Calculations on neutral Sb on the S site in PSSb2Sc4 in P2/m (supercell size: 32 atoms, reference: pure elements) with DFT-HSE06 (remark: doubtful: it includes the strain energy of another functional's geometry) yield an E_f of 1.98 eV.